formula; symmetry; system; theory; result
CaGeSe4Tl2; I-42m; at the lattice parameters of CaTl2SiSe4; DFT-HSE06; "⟨d_NN⟩ 2.672 Å; mean bond length between the Ge site and its 4 nearest neighbours 2.378 Å"
CdCl6InTl; P312; at the lattice parameters of TlHgInCl6; DFT-HSE06; "⟨d_NN⟩ 2.637 Å; mean bond length between the Cd site and its 6 nearest neighbours 2.654 Å"
3R-S2W; -; +3.6% shear, axes [11-20] and [1-100]; HSE06+D3; "⟨d_NN⟩ 2.377 Å; shortest S nearest-neighbour distance 2.377 Å; longest S–X distance (X = first-shell neighbor) 2.405 Å"
BFSe; Amm2; at the lattice parameters of BSF; HSE06+D3; "⟨d_NN⟩ 1.511 Å; mean bond length between the Se site and its 2 nearest neighbours 1.901 Å"